Within PBEsol on r2SCAN+rVV10 geometries, a vacuum-separated ZrO2 (001) slab containing 6 cation planes and constructed from the non-centrosymmetric orthorhombic structure (space group Pca2_1) (polar along c, 1×2 in-plane supercell, 2 ion pairs adsorbed (OH⁻ on the positive side, H⁺ on the negative side), 2 substitutional neodymium on zirconium sites and 1 oxygen vacancy per 53 Å² supercell, dopants in the cation plane nearest the negative polar surface) (remark: not checked against measurements) is found to have a Nd doping energy relative to hexagonal Nd2O3 as reactant and monoclinic ZrO2 as product of -0.540 eV per Nd.